Formula	Symmetry	System	experiment	Functional	Remark	Result
ordered Hf$_{0.5}$Zr$_{0.5}$C	R-3m	N replacing C, site fraction 1/14	-	AM05	-	near-Fermi-level density of states (DOS, window half-width ≈ 0.4 eV) 0.147 states/eV per atom
RbKSr6	P-6m2	-	-	LDA	-	formation energy per atom 0.11 eV/atom
ordered WSe$_{1.5}$S$_{0.5}$	Cm	two-dimensional (2D) nanosheet, 1-layer slab	-	LDA	-	computed band gap 1.71 eV
Cd$_{2}$PI	P3m1	neutral Cd vacancy (4-fold site), 36 atoms per supercell	-	PBE	doubtful: the moment doesn't fit the electron count, so bands are partly filled on this k-mesh	total spin moment per cell 1 μB; largest local spin magnetic moment μ$_{spin}$ 0.315 μB
SnSi2Ge3	I-4m2	(100) surface, 4.1 Å film, hydrogen-capped	-	HSE06@PBE	-	computed minimum direct band gap 2.089 eV
ordered InSe$_{0.5}$S$_{0.5}$	P6$_{3}$mc	two-dimensional (2D) nanosheet, 1-layer slab	-	PBE+D3(BJ)	-	formation energy per atom -0.46 eV/atom
K	-	thin (111)-oriented layer, ~12 Å thick, outermost K replaced by Cs	-	PBE	-	average nearest-neighbor distance ⟨d$_{NN}$⟩ 4.543 angstrom; thickness between the outermost atoms 11.56 angstrom; distance from a substituted site to the nearest host atom in the film 4.857 angstrom
Bi$_{2}$S$_{3}$	C2/m	-	Bi2S3 (Pnma): band gap 1.3 eV (298 K)	PBE+D3(BJ)	-	computed band gap 0.57 eV
Y2O3	R-3c	(0001) surface, 10.1 Å film	Y2O3 (Ia-3): electron affinity 1.84 eV	PBE	-	E$_{vac}$ − E$_{CBM}$ 1.23 eV
orthorhombic RhGe (001) surface	-	9.7 Å thick film	-	PBEsol	-	average nearest-neighbor distance ⟨d$_{NN}$⟩ 2.442 angstrom; extent of the slab's atomic coordinates along the surface normal 8.542 angstrom; smallest interatomic separation 2.432 angstrom
CsRbY2Cd2N4	P222	-	-	PBEsol	-	ρ 4.571 g cm⁻³; average nearest-neighbor distance ⟨d$_{NN}$⟩ 2.485 angstrom; unit-cell edge length a 5.905 angstrom; b-axis lattice constant 6.142 angstrom; c 6.783 angstrom; average distance d$_{avg}$ from Rb to the 6 nearest atoms 3.339 angstrom
wurtzite HgTe (10-10) surface	-	4.0 Å thick film	bulk HgTe (F-43m): band gap 0.0 eV (300 K)	r2SCAN+D4	-	computed minimum direct band gap 1.204 eV